{"compound": "reaction between surface-bound Zn(C₂H₅) and H that leaves Zn and C₂H₆ adsorbed on the (111) plane of rhodium", "method": "harmonic transition-state theory on rev-vdW-DF2", "remark": "this method missed its lab check on barriers; a lower path, on which other bonds change too, may exist", "log10 of the forward rate constant in site⁻¹ s⁻¹ at 200 °C and unit coverages": 0.5, "log10 of the forward rate constant in site⁻¹ s⁻¹ at 300 °C and unit coverages": 2.6, "log10 of the forward rate constant in site⁻¹ s⁻¹ at 400 °C and unit coverages": 4.1, "log10 of the reverse rate constant in s⁻¹ at 300 °C, per site at unit coverages": 1.4}
{"compound": "O-vacancy defect in an a-In-Ga-O film composition of In:Ga = 1:2 (atomic)", "system": "mean across samples", "method": "HISS + transition-state theory with r2SCAN prefactors", "remark": "a learned potential made the glass; not checked against measurements", "common logarithm of the defect's effective diffusion coefficient in cm² s⁻¹, 100 °C, EF = EC, trapping at charge 0 included": -28.3, "common logarithm of the defect's effective diffusion coefficient in cm² s⁻¹, 200 °C, EF = EC, trapping at charge 0 included": -22.4, "common logarithm of the defect's effective diffusion coefficient in cm² s⁻¹, 300 °C, EF = EC, trapping at charge 0 included": -18.5, "common logarithm of the defect's effective diffusion coefficient in cm² s⁻¹, 400 °C, EF = EC, trapping at charge 0 included": -15.8}
{"compound": "isolated neutral Cl–Lu diatomic system", "system": "zero of energy at infinitely separated atoms, lowest electronic state obtained", "method": "scalar-relativistic LDA", "remark": "not checked against measurements", "potential energy of interaction with the atoms 1.3 Å apart [eV]": 32.44, "potential energy of interaction with the atoms 1.4 Å apart [eV]": 19.59, "potential energy of interaction with the atoms 1.5 Å apart [eV]": 10.85, "potential energy of interaction with the atoms 1.6 Å apart [eV]": 4.822, "potential energy of interaction with the atoms 1.8 Å apart [eV]": -2.136, "potential energy of interaction with the atoms 2 Å apart [eV]": -5.160}
{"compound": "reaction NbH3Cp2(g) + 2 SiHCl3(g) + 11/6 H2(g) → NbSi2(s) + CpH(g) + 5/3 CH3CCH(g) + 6 HCl(g)", "method": "CCSD(T) with measured sublimation enthalpies and rev-vdW-DF2's formation energy of the solid", "ΔrH(298 K) [eV]": 5.58}
{"compound": "β-Ga₂O₃", "system": "In(Ga) center, charge-state-specific ground-state geometry", "method": "HSE06", "remark": "not checked against measurements", "ΔE^f (q = 0, hydrostatic, ΔV/V0 = -1.5%) [meV]": 146, "ΔE^f (q = 0, hydrostatic, ΔV/V0 = +1.5%) [meV]": -143, "E_form(ε_biax = -2%) − E_form(ε_biax = 0), (001) plane, q = 0 [meV]": 293, "E_form(ε_biax = +2%) − E_form(ε_biax = 0), (001) plane, q = 0 [meV]": -294, "change in defect formation energy at -1% strain under uniaxial stress along [100], charge state 0 [meV]": 32, "change in defect formation energy at +1% strain under uniaxial stress along [100], charge state 0 [meV]": -32}
{"compound": "a-SiO₂ (4.1 OH/nm²)", "system": "C atom (in a molecule with no bond to the surface; bonded to O and Co; one of 6 alike) of intact adsorbed dicobalt hexacarbonyl tert-butylacetylene, adsorption density 0.69 nm⁻²", "method": "r2SCAN on r2SCAN+rVV10 geometries", "remark": "one small patch, and a learned potential made the glass; the surface is metastable, as it has a lower form", "ground-state Bader charge of C [e]": 1.01, "max–min spread in initial-state C 1s chemical shifts among like atoms [eV]": 0.35}
{"compound": "ZrO₂ + 6.25 at.% Al (cation basis), orthorhombic Pbca, antipolar, with 1.56% of O sites empty to balance the dopant charge", "system": "film constrained in plane to the (001) net of the polar phase, biaxially strained by +1%, own lowest-energy orientation, alloy modeled by one Zr₃₀Al₂O₆₃ SQS", "method": "r2SCAN+rVV10", "cell volume per cation [Å3]": 33.66, "average biaxial film stress σf (compressive negative) [GPa]": 3.7}
{"compound": "gaseous InH2(OEt)", "system": "name: ethoxodihydridoindium", "method": "ωB97M-V//ωB97X-D3(BJ)", "remark": "not checked against measurements", "vertical ionization energy [eV]": 9.45, "IP_ad [eV]": 8.60, "vertical electron affinity EA_v [eV]": 0.05, "adiabatic electron affinity Eea [eV]": 0.70, "first VDE of the corresponding monoanion [eV]": 1.54}
{"compound": "a-Ta₂O₅ (4.7 OH/nm²)", "system": "reaction Ru(EtCp)2 → Ru(EtCp)* + EtCp* (Ru(EtCp)2 = bis(ethylcyclopentadienyl)ruthenium), 1.27 nm² surface unit cell", "method": "HSE06-D3(BJ)//r2SCAN+rVV10", "remark": "not checked against measurements; one patch of a glass that a learned potential made; the slab has a lower form", "final-state energy with products adsorbed, relative to reactants at infinite separation [eV]": 1.12}
{"compound": "reaction of adsorbed Al(CH₃)₃I with adsorbed MoO₂I to form adsorbed Al(CH₃)₂I and MoO₂(CH₃)I on Mo(110)", "method": "rev-vdW-DF2", "remark": "this method missed its lab check; an adsorbate has partly split; a pose with a barely broken bond is lower; a bond is so stretched that an adsorbate may be little more than its pieces; close to its periodic image, so may depend on the cell's size; the path may rise further; the barrier may be far too high, as the path may not begin at the reactant's lowest pose; only an estimate, as no saddle converged; a reactant or product has no intact minimum", "activation barrier from reactants adsorbed at infinite separation [eV]": 0.29}
{"compound": "amorphous In-Ga-Zn-O (In:Ga:Zn = 3:1:1)", "system": "13 O atoms (those within 4 Å of the defect) at interstitial H (charge -1; as H on metal; nearest metals In at 1.9 Å, In at 2.1 Å, In at 2.9 Å, In at 3.2 Å and In at 3.7 Å)", "method": "r2SCAN", "remark": "not checked against measurements; a learned potential made the glass; usually not the lowest form at this charge; includes a lasting rearrangement of the glass; without the cell's charged background, about 0.2 eV higher per unit of positive charge", "initial-state contribution to the mean oxygen 1s binding-energy shift from the same atoms in the absence of the defect [eV]": -0.15}
{"compound": "Si₂H₆ adsorbate on a hydroxylated Y₂O₃(111) surface (bixbyite structure) with a bridging OH coverage of 3.1 per nm²", "system": "molecularly adsorbed at 0.52 per nm²", "method": "r2SCAN+rVV10", "shortest interfacial Si-Y bond, adsorbate Si to substrate Y [Å]": 3.38, "shortest interfacial H-Y bond, adsorbate H to substrate Y [Å]": 2.35, "shortest interfacial Si-O bond, adsorbate Si to substrate O [Å]": 1.69, "largest change in Si-H bond length on adsorption [Å]": 0.151, "largest Δr(Si–Si) upon adsorption [Å]": 0.062}